## homogeneous gas-phase ligand metathesis W(CH$_3$)$_6$ + SiH$_3$N(CH$_3$)$_2$ → W(N(CH$_3$)$_2$)(CH$_3$)$_5$ + SiH$_3$CH$_3$
ωB97X-D3(BJ) (ωB97X-V for some structures) results
ΔS$_{rxn}$ at 298 K and 1 bar: -21.1 J/(mol K)
zero-point energy correction to the reaction enthalpy: -0.6 kJ mol⁻¹

## gas-phase insertion Ti(N(CH3)2)2Cl2 + SiCl2 → Ti(N(CH3)2)2(SiCl3)Cl
ωB97X-D3(BJ) results
ΔS$_{rxn}$ at 298 K and 1 bar: -185.4 J/(mol K)
zero-point energy correction to the reaction enthalpy: 6.7 kJ mol⁻¹